Simulation summary

formula & system & theory & remark & result \\
\hline
beta-Ca & r2SCAN-optimized geometry & r2SCAN & the lattice has imaginary phonons at 295 K in one or more functionals & specific Sharvin conductance, (001) plane 0.700 ×10¹⁵ S/m²; specific Sharvin conductance, (110) plane 0.683 ×10¹⁵ S/m²; specific Sharvin conductance, (111) plane 0.658 ×10¹⁵ S/m² \\
wurtzite GaN with 4.17% B on the cation sublattice & (0001) layer biaxially strained by +3%, one Ga$_{46}$B$_{2}$N$_{48}$ quasirandom cell, no configurational averaging & r2SCAN+rVV10 & - & mean atomic charge of Ga from Bader analysis 1.65 e; mean atomic charge of B from Bader analysis 2.17 e; mean atomic charge of N from Bader analysis -1.68 e \\